First-principles data

r²SCAN run on SSc4Se2Si (P2/m) finished: principal EFG component V_zz at the Si site = -0.35 ×10²¹ V/m², EFG asymmetry parameter η at the Si site = 0.84, principal EFG component V_zz at the S site = -0.61 ×10²¹ V/m², EFG asymmetry parameter η at the S site = 0.34, abs(C_Q) for S = 1.02 MHz, highest ν_NQR(S) = 0.522 MHz
r²SCAN run on CrCuGa2 (P4/mmm) finished: net magnetic moment μ = 0.0 μB per atom